vapor-phase conversion of InCl$_{3}$ and Ga(CH$_{3}$)$_{3}$ into In(CH$_{3}$)Cl$_{2}$ and Ga(CH$_{3}$)$_{2}$Cl by exchange of ligands by r2SCAN-D4//ωB97X-D3(BJ) (remark: not checked against measurements) => ΔH$_{r}$(T = 298 K) -52.1 kJ mol⁻¹
thermal ALD of molybdenum films on Mo(110) from MoI$_{4}$, with CH$_{3}$OH as the second reactant, doses: 10 Pa for 2 s then 100 Pa for 10 s, with 5 s purges by a mean-field microkinetic model on RPBE//rev-vdW-DF2 (worse than guessing on published processes) (remark: this model missed its lab check; saturation is unsure, as dense layers rebuild the surface; unlimited, CVD-like growth from an endless supply of gas, with solid C favoured) => net growth per cycle (GPC) of Mo at 400 °C 1500 atoms/nm²
TiSi2 in Cmcm, B trapped at a vacancy of Si, the lowest of the inequivalent Si sites, B next to 2 Si and 6 Ti, including the vacancy's formation, B taken from B2H6 with release of H2, removed Si referred to the pure element by PBEsol on rescaled r2SCAN geometries (remark: not checked against measurements) => dissolution energy neglecting zero-point vibrations 0.62 eV, energy of solution corrected for zero-point vibrations using r2SCAN frequencies 0.27 eV
Ru replacing W at the (114)[1-10] STGB in C11b WSi$_{2}$, solute coverage of one atom per 0.82 nm² by RPBE (remark: not checked against measurements) => segregation energy at the most stable site, relative to a substitutional site in bulk WSi$_{2}$ (negative = favorable segregation) -1.21 eV